Task: estimate the DFT (r2SCAN) result for a Zn atom (neighbours O at 1.83, 1.89 and 2.00 Å; H at 1.69 Å; nearest metal Zn at 2.65 Å; 1.69 Å from the defect) at an O vacancy holding two H (charge +1; as two H on metals; the missing O was bonded to 2 In, 1 Ga and 1 Zn; nearest metals In at 2.1 Å, In at 2.1 Å, Ga at 2.3 Å, Zn at 2.8 Å and Ga at 3.3 Å) in amorphous In-Ga-Zn oxide (In:Ga:Zn = 3:1:2) (remark: a learned potential made the glass; the isotropic part lacks core polarization; this form is never the stable one in HSE06).
Answer: A_iso(⁶⁷Zn) -65.9 MHz, ⁶⁷Zn hyperfine tensor eigenvalue closest to zero -46.5 MHz, intermediate-magnitude principal value of the ⁶⁷Zn hyperfine tensor -63.7 MHz and ⁶⁷Zn hyperfine principal value (largest in magnitude) -87.6 MHz

Task: estimate the HSE06 on r2SCAN geometries result for a Zn atom (neighbours O at 1.91, 1.95, 2.05 and 2.09 Å; nearest metal Ga at 2.85 Å; 5.24 Å from the defect) at an O vacancy holding one H (charge 0; as H on metal; the missing O was bonded to 2 Ga and 1 Zn; nearest metals Ga at 1.7 Å, Ga at 2.1 Å, Zn at 2.2 Å, Ga at 3.1 Å and Ga at 3.3 Å) in amorphous Ga-Zn oxide (Ga:Zn = 2:1) (remark: not checked against measurements; a learned potential made the glass; it may ionize in a larger cell; the isotropic part lacks core polarization; this form is never the stable one in HSE06).
Answer: A_iso(⁶⁷Zn) 15.8 MHz, ⁶⁷Zn hyperfine tensor eigenvalue closest to zero 14.9 MHz, intermediate-magnitude principal value of the ⁶⁷Zn hyperfine tensor 15.1 MHz and ⁶⁷Zn hyperfine principal value (largest in magnitude) 17.3 MHz

Task: estimate the HSE06 on r2SCAN geometries result for a Zn atom (neighbours O at 1.94, 1.95 and 2.02 Å; nearest metal Zn at 2.76 Å; 1.75 Å from the defect) at an O vacancy (charge +1; the missing O was bonded to 4 Zn; nearest metals Zn at 1.8 Å, Zn at 1.9 Å, Zn at 2.4 Å, Zn at 3.0 Å and Zn at 3.1 Å) in amorphous Ga-Zn oxide (Ga:Zn = 1:5) (remark: not checked against measurements; a learned potential made the glass; the isotropic part lacks core polarization; this form is never the stable one in HSE06).
Answer: A_iso(⁶⁷Zn) 234 MHz, ⁶⁷Zn hyperfine tensor eigenvalue closest to zero 222 MHz, intermediate-magnitude principal value of the ⁶⁷Zn hyperfine tensor 224 MHz and ⁶⁷Zn hyperfine principal value (largest in magnitude) 255 MHz

Q: What does LAK on r2SCAN geometries give for a Zn atom (neighbours O at 1.85, 1.92, 2.11 and 2.16 Å; nearest metal Ga at 2.82 Å; 2.77 Å from the defect) at an O vacancy (charge +1; the missing O was bonded to 1 Ga and 3 Zn; nearest metals Ga at 1.6 Å, Zn at 2.0 Å, Zn at 2.7 Å, Zn at 2.8 Å and Ga at 3.6 Å) in amorphous-phase InGaZnO4 (remark: not checked against measurements; a learned potential made the glass; the isotropic part lacks core polarization; this form is never the stable one in HSE06)?
A: The A_iso(⁶⁷Zn) is -5.9 MHz, the ⁶⁷Zn hyperfine tensor eigenvalue closest to zero is -4.9 MHz, the intermediate-magnitude principal value of the ⁶⁷Zn hyperfine tensor is -6.0 MHz and the ⁶⁷Zn hyperfine principal value (largest in magnitude) is -6.8 MHz.

Q: What does DFT (r2SCAN) give for the metal with the most spin at an O vacancy holding two H (charge +1; with a neutral H atom or a hole on O) in amorphous In-Zn-O with In:Zn = 1:3 (remark: a learned potential made the glass; the isotropic part lacks core polarization; such forms are almost never the stable ones; some sites aren't minima in HSE06; some sites ionize in HSE06)?
A: The isotropic ⁶⁷Zn hyperfine coupling (mean over 4 sites where that is Zn) is -30.0 MHz, the isotropic ⁶⁷Zn hyperfine coupling (lowest of 4 sites where that is Zn) is -58.0 MHz, the isotropic ⁶⁷Zn hyperfine coupling (highest of 4 sites where that is Zn) is -4.0 MHz and the scatter (1σ) of the isotropic ⁶⁷Zn hyperfine coupling (over 4 sites where that is Zn) is 30 MHz.

Q: What does HSE06 on r2SCAN geometries give for a Zn atom (neighbours O at 1.88, 1.94 and 2.04 Å; H at 1.68 Å; nearest metal Zn at 2.76 Å; 1.68 Å from the defect) at an O vacancy holding one H (charge 0; as H on metal; the missing O was bonded to 2 Ga and 1 Zn; nearest metals Ga at 1.6 Å, Ga at 2.0 Å, Zn at 2.2 Å, Ga at 3.3 Å and Ga at 3.5 Å) in amorphous Ga-Zn-O with Ga:Zn = 1:1 (remark: not checked against measurements; a learned potential made the glass; it may ionize in a larger cell; the isotropic part lacks core polarization; this form is never the stable one in HSE06)?
A: The A_iso(⁶⁷Zn) is 60.1 MHz, the ⁶⁷Zn hyperfine tensor eigenvalue closest to zero is 55.9 MHz, the intermediate-magnitude principal value of the ⁶⁷Zn hyperfine tensor is 57.1 MHz and the ⁶⁷Zn hyperfine principal value (largest in magnitude) is 67.2 MHz.

Q: What does LAK on r2SCAN geometries give for a Zn atom (neighbours O at 1.93, 1.98, 2.02 and 2.04 Å; nearest metal Ga at 2.82 Å; 3.84 Å from the defect) at an O vacancy (charge +1; the missing O was bonded to 1 In and 2 Ga; nearest metals Ga at 1.6 Å, Ga at 2.8 Å, In at 2.8 Å, In at 2.9 Å and Zn at 3.2 Å) in amorphous oxide with a metal composition of In:Ga:Zn = 1:2:1 (remark: not checked against measurements; a learned potential made the glass; the isotropic part lacks core polarization; this form is never the stable one in HSE06)?
A: The A_iso(⁶⁷Zn) is 11.4 MHz, the ⁶⁷Zn hyperfine tensor eigenvalue closest to zero is 10.8 MHz, the intermediate-magnitude principal value of the ⁶⁷Zn hyperfine tensor is 11.6 MHz and the ⁶⁷Zn hyperfine principal value (largest in magnitude) is 11.8 MHz.

Task: estimate the HSE06 on r2SCAN geometries result for a Zn atom (neighbours O at 1.91, 1.97, 1.97 and 2.02 Å; nearest metal Zn at 2.74 Å; 4.38 Å from the defect) at an O vacancy (charge +1; the missing O was bonded to 2 Ga and 1 Zn; nearest metals Ga at 1.7 Å, Ga at 1.7 Å, Zn at 2.2 Å, Zn at 2.7 Å and Zn at 3.6 Å) in amorphous Ga-Zn-O with Ga:Zn = 1:2 (remark: not checked against measurements; a learned potential made the glass; the isotropic part lacks core polarization; this form is never the stable one in HSE06).
Answer: A_iso(⁶⁷Zn) 4.8 MHz, ⁶⁷Zn hyperfine tensor eigenvalue closest to zero 4.1 MHz, intermediate-magnitude principal value of the ⁶⁷Zn hyperfine tensor 4.2 MHz and ⁶⁷Zn hyperfine principal value (largest in magnitude) 6.2 MHz

Q: What does DFT (r2SCAN) give for a Zn atom (neighbours O at 1.92, 1.93, 2.13 and 2.18 Å; nearest metal Zn at 2.86 Å; 2.14 Å from the defect) at an O vacancy (charge +1; the missing O was bonded to 1 Ga and 3 Zn; nearest metals Ga at 1.8 Å, Zn at 1.9 Å, Zn at 2.1 Å, Zn at 2.6 Å and Ga at 3.1 Å) in amorphous In-Ga-Zn oxide (In:Ga:Zn = 1:3:6) (remark: not checked against measurements; a learned potential made the glass; the isotropic part lacks core polarization; this form is never the stable one in HSE06)?
A: The A_iso(⁶⁷Zn) is 35.3 MHz, the ⁶⁷Zn hyperfine tensor eigenvalue closest to zero is 33.3 MHz, the intermediate-magnitude principal value of the ⁶⁷Zn hyperfine tensor is 33.6 MHz and the ⁶⁷Zn hyperfine principal value (largest in magnitude) is 39.1 MHz.

Q: What does DFT (r2SCAN) give for a Zn atom (neighbours O at 1.96, 2.00, 2.04 and 2.06 Å; nearest metal In at 2.77 Å; 1.62 Å from the defect) at an O vacancy (charge +1; the missing O was bonded to 2 In, 1 Ga and 1 Zn; nearest metals Zn at 1.6 Å, In at 1.9 Å, In at 2.4 Å, Ga at 2.6 Å and Ga at 3.7 Å) in amorphous In-Ga-Zn oxide (In:Ga:Zn = 2:3:1) (remark: not checked against measurements; a learned potential made the glass; it may ionize in a larger cell; the isotropic part lacks core polarization; this form is never the stable one in HSE06)?
A: The A_iso(⁶⁷Zn) is 48.5 MHz, the ⁶⁷Zn hyperfine tensor eigenvalue closest to zero is 43.8 MHz, the intermediate-magnitude principal value of the ⁶⁷Zn hyperfine tensor is 46.2 MHz and the ⁶⁷Zn hyperfine principal value (largest in magnitude) is 55.4 MHz.

Task: estimate the HSE06 on r2SCAN geometries result for a Zn atom (neighbours O at 1.89, 1.98 and 1.98 Å; nearest metal Ga at 2.75 Å; 1.84 Å from the defect) at an O vacancy (charge +1; the missing O was bonded to 1 In, 1 Ga and 2 Zn; nearest metals Zn at 1.8 Å, Ga at 1.9 Å, In at 2.2 Å, Zn at 2.4 Å and In at 3.4 Å) in amorphous oxide with a metal composition of In:Ga:Zn = 1:1:2 (remark: not checked against measurements; a learned potential made the glass; it may ionize in a larger cell; the isotropic part lacks core polarization; this form is never the stable one in HSE06).
Answer: A_iso(⁶⁷Zn) 56.6 MHz, ⁶⁷Zn hyperfine tensor eigenvalue closest to zero 48.1 MHz, intermediate-magnitude principal value of the ⁶⁷Zn hyperfine tensor 52.1 MHz and ⁶⁷Zn hyperfine principal value (largest in magnitude) 69.8 MHz

Q: What does HSE06 on r2SCAN geometries give for a Zn atom (neighbours O at 1.94, 1.96 and 1.96 Å; nearest metal In at 2.77 Å; 2.12 Å from the defect) at an O vacancy (charge +1; the missing O was bonded to 2 In and 1 Zn; nearest metals In at 1.6 Å, Zn at 2.1 Å, In at 2.5 Å, In at 2.6 Å and Zn at 2.7 Å) in amorphous In-Zn-O with In:Zn = 5:1 (remark: not checked against measurements; a learned potential made the glass; it may ionize in a larger cell; the isotropic part lacks core polarization; this form is never the stable one in HSE06)?
A: The A_iso(⁶⁷Zn) is 83.6 MHz, the ⁶⁷Zn hyperfine tensor eigenvalue closest to zero is 75.9 MHz, the intermediate-magnitude principal value of the ⁶⁷Zn hyperfine tensor is 78.0 MHz and the ⁶⁷Zn hyperfine principal value (largest in magnitude) is 97.0 MHz.

Task: estimate the LAK on r2SCAN geometries result for a Zn atom (neighbours O at 1.89, 1.96 and 2.16 Å; H at 1.69 Å; nearest metal Ga at 2.64 Å; 1.69 Å from the defect) at an O vacancy holding one H (charge 0; as H on metal; the missing O was bonded to 2 In, 1 Ga and 1 Zn; nearest metals Zn at 2.1 Å, In at 2.2 Å, In at 2.2 Å, Ga at 2.2 Å and Zn at 3.4 Å) in amorphous oxide with a metal composition of In:Ga:Zn = 2:1:3 (remark: not checked against measurements; a learned potential made the glass; the isotropic part lacks core polarization; this form is never the stable one in HSE06).
Answer: A_iso(⁶⁷Zn) 40.8 MHz, ⁶⁷Zn hyperfine tensor eigenvalue closest to zero 36.8 MHz, intermediate-magnitude principal value of the ⁶⁷Zn hyperfine tensor 38.2 MHz and ⁶⁷Zn hyperfine principal value (largest in magnitude) 47.3 MHz

Task: estimate the DFT (r2SCAN) result for a Zn atom (neighbours O at 1.90, 1.93, 2.06 and 2.33 Å; H at 1.99 Å; nearest metal Zn at 2.89 Å; 1.99 Å from the defect) at interstitial H (charge 0; as H on metal; nearest metals Zn at 1.7 Å, Zn at 2.0 Å, Zn at 2.5 Å, In at 2.6 Å and Zn at 3.0 Å) in amorphous In-Ga-Zn oxide (In:Ga:Zn = 5:1:6) (remark: a learned potential made the glass; the structure isn't a minimum in HSE06; the isotropic part lacks core polarization; this form is never the stable one in HSE06).
Answer: A_iso(⁶⁷Zn) -24.2 MHz, ⁶⁷Zn hyperfine tensor eigenvalue closest to zero -18.5 MHz, intermediate-magnitude principal value of the ⁶⁷Zn hyperfine tensor -23.1 MHz and ⁶⁷Zn hyperfine principal value (largest in magnitude) -31.0 MHz

Q: What does HSE06 on r2SCAN geometries give for a Zn atom (neighbours O at 1.93, 1.96, 2.16 and 2.18 Å; H at 1.64 Å; nearest metal Zn at 2.83 Å; 1.64 Å from the defect) at interstitial H (charge 0; as H on metal; nearest metals Zn at 1.6 Å, Zn at 1.8 Å, In at 2.7 Å, Zn at 2.9 Å and Zn at 2.9 Å) in amorphous In-Zn-O with In:Zn = 1:5 (remark: a learned potential made the glass; the structure isn't a minimum in HSE06; the isotropic part lacks core polarization; this form is never the stable one in HSE06)?
A: The A_iso(⁶⁷Zn) is -7.6 MHz, the ⁶⁷Zn hyperfine tensor eigenvalue closest to zero is 11.2 MHz, the intermediate-magnitude principal value of the ⁶⁷Zn hyperfine tensor is -13.3 MHz and the ⁶⁷Zn hyperfine principal value (largest in magnitude) is -20.6 MHz.

Q: What does DFT (r2SCAN) give for a Zn atom (neighbours O at 1.93, 1.95, 2.01 and 2.19 Å; nearest metal Zn at 2.70 Å; 2.62 Å from the defect) at interstitial H (charge 0; as H on metal; nearest metals Zn at 1.8 Å, Zn at 2.0 Å, In at 2.4 Å, Zn at 2.6 Å and In at 3.0 Å) in amorphous oxide with a metal composition of In:Ga:Zn = 1:1:4 (remark: a learned potential made the glass; the structure isn't a minimum in HSE06; the isotropic part lacks core polarization; this form is never the stable one in HSE06)?
A: The A_iso(⁶⁷Zn) is -11.0 MHz, the ⁶⁷Zn hyperfine tensor eigenvalue closest to zero is -10.6 MHz, the intermediate-magnitude principal value of the ⁶⁷Zn hyperfine tensor is -11.0 MHz and the ⁶⁷Zn hyperfine principal value (largest in magnitude) is -11.5 MHz.

Task: estimate the DFT (r2SCAN) result for a Zn atom (neighbours O at 1.96, 2.00, 2.02 and 2.06 Å; H at 1.80 Å; nearest metal In at 3.01 Å; 1.8 Å from the defect) at interstitial H (charge 0; as H on metal; nearest metals Zn at 1.7 Å, Zn at 1.8 Å, Zn at 2.9 Å, In at 3.1 Å and Zn at 3.2 Å) in amorphous In-Zn-O with In:Zn = 1:2 (remark: a learned potential made the glass; the isotropic part lacks core polarization; this form is never the stable one in HSE06).
Answer: A_iso(⁶⁷Zn) -34.3 MHz, ⁶⁷Zn hyperfine tensor eigenvalue closest to zero -27.4 MHz, intermediate-magnitude principal value of the ⁶⁷Zn hyperfine tensor -28.6 MHz and ⁶⁷Zn hyperfine principal value (largest in magnitude) -46.9 MHz

Task: estimate the HSE06 on r2SCAN geometries result for a Zn atom (neighbours O at 1.88, 1.90, 1.94 and 2.22 Å; H at 1.85 Å; nearest metal Zn at 2.88 Å; 1.85 Å from the defect) at interstitial H (charge 0; as H on metal; nearest metals Zn at 1.8 Å, Zn at 1.8 Å, In at 3.6 Å, In at 3.6 Å and Zn at 3.6 Å) in amorphous In-Zn oxide (In:Zn = 1:1) (remark: a learned potential made the glass; the isotropic part lacks core polarization; this form is never the stable one in HSE06).
Answer: A_iso(⁶⁷Zn) -46.0 MHz, ⁶⁷Zn hyperfine tensor eigenvalue closest to zero -30.6 MHz, intermediate-magnitude principal value of the ⁶⁷Zn hyperfine tensor -51.2 MHz and ⁶⁷Zn hyperfine principal value (largest in magnitude) -56.2 MHz

Task: estimate the HSE06 on r2SCAN geometries result for a Zn atom (neighbours O at 1.87, 1.94 and 2.00 Å; nearest metal In at 2.96 Å; 2.36 Å from the defect) at an O vacancy holding one H (charge 0; as H on metal; the missing O was bonded to 3 In; nearest metals In at 1.7 Å, Zn at 2.4 Å, In at 2.5 Å, Zn at 2.5 Å and Zn at 3.2 Å) in amorphous In-Zn-O with In:Zn = 2:1 (remark: not checked against measurements; a learned potential made the glass; the structure isn't a minimum in HSE06; it may ionize in a larger cell; the isotropic part lacks core polarization; this form is never the stable one in HSE06).
Answer: A_iso(⁶⁷Zn) -10.0 MHz, ⁶⁷Zn hyperfine tensor eigenvalue closest to zero -3.4 MHz, intermediate-magnitude principal value of the ⁶⁷Zn hyperfine tensor -11.1 MHz and ⁶⁷Zn hyperfine principal value (largest in magnitude) -15.6 MHz

Task: estimate the LAK on r2SCAN geometries result for a Zn atom (neighbours O at 1.92, 1.96 and 1.98 Å; H at 1.70 Å; nearest metal Ga at 2.88 Å; 1.7 Å from the defect) at an O vacancy holding one H (charge 0; as H on metal; the missing O was bonded to 1 In, 1 Ga and 1 Zn; nearest metals Ga at 1.7 Å, In at 1.8 Å, Zn at 2.1 Å, Ga at 3.5 Å and Zn at 3.6 Å) in amorphous oxide with a metal composition of In:Ga:Zn = 1:4:1 (remark: not checked against measurements; a learned potential made the glass; it may ionize in a larger cell; the isotropic part lacks core polarization; this form is never the stable one in HSE06).
Answer: A_iso(⁶⁷Zn) 96.0 MHz, ⁶⁷Zn hyperfine tensor eigenvalue closest to zero 90.0 MHz, intermediate-magnitude principal value of the ⁶⁷Zn hyperfine tensor 90.0 MHz and ⁶⁷Zn hyperfine principal value (largest in magnitude) 108 MHz